First-principles data

Calculations on orthorhombic Ni$_3$Rb$_2$S$_4$ [Fmmm] with hybrid DFT (HSE06) yield a theoretical smallest direct gap of 2.60 eV.
With DFT (r2SCAN), we obtain for Rb7NbAs4 [Pmn21] a high-frequency relative permittivity of 5.41.